Calculated properties

DFT (r2SCAN) run on Pt2Ge (I4/mmm), interstitial H finished: binding energy of one added H atom = -0.76 eV, volume that one added H atom takes up = 4.5 Å³, change of the cell's net moment with one H atom added = 0.00 μB
DFT (r2SCAN) run on Pd3Sc4 (No. 139), point defect H_i finished: binding energy of one added H atom = 1.10 eV, volume that one added H atom takes up = 1.3 Å³, change of the cell's net moment with one H atom added = 0.94 μB
DFT (r2SCAN) run on BeOs2V (No. 225), point defect H_i finished: binding energy of one added H atom = -0.49 eV, volume that one added H atom takes up = 2.8 Å³, change of the cell's net moment with one H atom added = 0.00 μB
DFT (r2SCAN) run on Cu11Mg3Al19Te37 (P1), interstitial H finished: binding energy of one added H atom = -1.01 eV, volume that one added H atom takes up = 6.4 Å³, change of the cell's net moment with one H atom added = 0.00 μB
DFT (r2SCAN) run on Co2ThB2C (No. 139), point defect H_i finished: binding energy of one added H atom = -0.45 eV, volume that one added H atom takes up = 3.2 Å³, change of the cell's net moment with one H atom added = 0.00 μB
DFT (r2SCAN) run on CaHoAl6 (P-6m2), interstitial H (remark: 4f moments left out) finished: binding energy of one added H atom = -0.05 eV, volume that one added H atom takes up = 2.3 Å³, change of the cell's net moment with one H atom added = 0.00 μB
DFT (r2SCAN) run on Ga4Cr2Hf (No. 139), point defect H_i finished: binding energy of one added H atom = -0.78 eV, volume that one added H atom takes up = 4.1 Å³, change of the cell's net moment with one H atom added = 0.00 μB
DFT (r2SCAN) run on RhPrGe3 (No. 107), point defect H_i (remark: 4f moments left out) finished: binding energy of one added H atom = -0.66 eV, volume that one added H atom takes up = 3.7 Å³, change of the cell's net moment with one H atom added = 0.00 μB
DFT (r2SCAN) run on Rh4ErB4 (No. 142), point defect H_i (remark: 4f moments left out) finished: binding energy of one added H atom = -0.78 eV, volume that one added H atom takes up = 3.4 Å³, change of the cell's net moment with one H atom added = 0.00 μB
DFT (r2SCAN) run on Pt6Zr7Lu3 (No. 38), point defect H_i finished: binding energy of one added H atom = 0.90 eV, volume that one added H atom takes up = 0.7 Å³, change of the cell's net moment with one H atom added = 0.00 μB
DFT (r2SCAN) run on Ir4PuB4 (No. 86), point defect H_i finished: binding energy of one added H atom = -0.70 eV, volume that one added H atom takes up = 2.6 Å³, change of the cell's net moment with one H atom added = 0.01 μB
DFT (r2SCAN) run on Co2ZrSiC (No. 63), point defect H_i finished: binding energy of one added H atom = -0.74 eV, volume that one added H atom takes up = 2.1 Å³, change of the cell's net moment with one H atom added = 0.00 μB
DFT (r2SCAN) run on NiTbSi3 (No. 65), point defect H_i (remark: 4f moments left out) finished: binding energy of one added H atom = -0.24 eV, volume that one added H atom takes up = 0.8 Å³, change of the cell's net moment with one H atom added = 0.00 μB
DFT (r2SCAN) run on TlPd2Ca5 (No. 140), point defect H_i finished: binding energy of one added H atom = 0.71 eV, volume that one added H atom takes up = -6.1 Å³, change of the cell's net moment with one H atom added = 0.00 μB
DFT (r2SCAN) run on PtScB4 (No. 65), point defect H_i finished: binding energy of one added H atom = -0.85 eV, volume that one added H atom takes up = 4.0 Å³, change of the cell's net moment with one H atom added = 0.00 μB
DFT (r2SCAN) run on LaB6 (No. 221), point defect H_i finished: binding energy of one added H atom = -1.46 eV, volume that one added H atom takes up = 3.4 Å³, change of the cell's net moment with one H atom added = 0.00 μB
DFT (r2SCAN) run on Al4Th (No. 74), point defect H_i finished: binding energy of one added H atom = -0.02 eV, volume that one added H atom takes up = 1.2 Å³, change of the cell's net moment with one H atom added = 0.00 μB
DFT (r2SCAN) run on Ga4MoVHf (No. 119), point defect H_i finished: binding energy of one added H atom = -0.57 eV, volume that one added H atom takes up = 2.5 Å³, change of the cell's net moment with one H atom added = 0.02 μB
DFT (r2SCAN) run on Ni6HfSb (No. 225), point defect H_i finished: binding energy of one added H atom = -0.04 eV, volume that one added H atom takes up = 2.1 Å³, change of the cell's net moment with one H atom added = 0.00 μB
DFT (r2SCAN) run on CaSm4Pd2Sb (I4/mcm), interstitial H (remark: 4f moments left out) finished: binding energy of one added H atom = 1.02 eV, volume that one added H atom takes up = 3.2 Å³, change of the cell's net moment with one H atom added = 0.00 μB
DFT (r2SCAN) run on TmCuGa3 (I4mm), interstitial H (remark: 4f moments left out) finished: binding energy of one added H atom = -0.66 eV, volume that one added H atom takes up = 3.6 Å³, change of the cell's net moment with one H atom added = 0.00 μB
DFT (r2SCAN) run on Ru3Ge5As2 (I-43m), interstitial H finished: binding energy of one added H atom = -0.66 eV, volume that one added H atom takes up = 3.3 Å³, change of the cell's net moment with one H atom added = 0.00 μB
DFT (r2SCAN) run on Pt2USi2 (No. 129), point defect H_i finished: binding energy of one added H atom = -0.49 eV, volume that one added H atom takes up = 2.6 Å³, change of the cell's net moment with one H atom added = 0.05 μB
DFT (r2SCAN) run on AlB2-type ZrB2 (P6/mmm), interstitial H finished: binding energy of one added H atom = -1.55 eV, volume that one added H atom takes up = 2.2 Å³, change of the cell's net moment with one H atom added = 0.00 μB